Simulation summary

r2SCAN+rVV10 gives the (0001) face of tetradymite-type Sb₂Te₂Se an ionisation energy of 5.18 eV.

r2SCAN gives the (001) surface of HfZr2N4 (Cmcm) an ionisation energy of 5.55 eV.

r2SCAN+rVV10 gives the (011) face of monoclinic Cs₃(SH)S (P2₁/c) an ionisation energy of 2.75 eV.

r2SCAN gives the (10-12) surface of Mg2CdO3 (P-3m1) an ionisation energy of 5.26 eV.

r2SCAN+rVV10 gives the (110) face of orthorhombic NaZn₂F₅ (Cmcm) an ionisation energy of 7.48 eV.

r2SCAN+rVV10 gives the (0001) surface of MoSeS (P-3m1) an ionisation energy of 6.02 eV.

r2SCAN+rVV10 predicts that the (100) face of orthorhombic Zn₃TeSe₂ (Imm2) has an ionisation energy of 5.75 eV.

r2SCAN+rVV10 gives the (110) face of chalcopyrite CaGeN₂ an ionisation energy of 4.62 eV.

r2SCAN gives the (010) face of monoclinic CdZn₂O₃ (Cc) an ionisation energy of 5.69 eV.

r2SCAN gives the (111) face of monoclinic Sr₂InRuO₆ (P2₁/c) an ionisation energy of 5.78 eV.

r2SCAN predicts that the (011̄2) face of rhombohedral BaHgO₂ (R3̄m) has an ionisation energy of 4.57 eV.

r2SCAN predicts that the (100) face of monoclinic K₂SnSe₃ (P2₁/c) has an ionisation energy of 4.75 eV.